Calculated properties

formula & case & theory & remark & C_Q (e²qQ/h) of ¹⁷O [MHz] \\
\hline
amorphous InGaZnO4 cooled from the melt at 270 K/ps & O atom (bonded to 1 In, 1 Ga and 2 Zn; 3.86 Å from the defect) at interstitial H (charge -1; as H on metal; nearest metals Zn at 1.7 Å, In at 2.0 Å, Zn at 2.1 Å, Ga at 2.7 Å and Ga at 3.4 Å) & LAK on r²SCAN geometries & such values missed their lab check; a learned potential made the glass; usually not the lowest form at this charge & -2.05 \\